Simulation summary

one-shot HSE06 on r²SCAN+rVV10 orbitals and geometries predicts that an unsupported 6-cation-layer ZrO₂ (1̄11) slab cleaved from the monoclinic P21/c phase (with 2 H2O taken up on each face, doped with 1 Al for Zr and 1 interstitial H per 44 Å² cell, dopants in the middle layers) (remark: not checked against measurements) has a solution energy E_sol of Al from corundum and H₂O, with release of monoclinic ZrO₂ of 1.200 eV per Al.